{"formula": "cubic In2O3", "case": "pair made of an In vacancy and Ga replacing In, charge 0, spin 1/2, on the In site with 6 O at a mean 2.19 Å and the In site with 6 O at a mean 2.19 Å, about C1 symmetry, nucleus: In with 6 O at 2.09 to 2.49 Å, 2.49 Å from the atom with the most spin", "xc": "r²SCAN on HSE06 geometries", "quadrupole coupling eQVzz/h of ¹¹⁵In [MHz]": 261, "net spin on the atom (in its Voronoi cell) [electrons]": -0.001}
{"formula": "GaInO4Zn", "sg": "P2/m", "case": "Mn replacing Ga, Ga and Zn ordered in rows, charge +2, spin 1, about Cs symmetry, nucleus: In with 6 O at 2.15 to 2.34 Å, 3.61 Å from the atom with the most spin", "xc": "DD-PBE0 on HSE06 geometries", "quadrupole coupling eQVzz/h of ¹¹⁵In [MHz]": 235, "net spin on the atom (in its Voronoi cell) [electrons]": 0.003}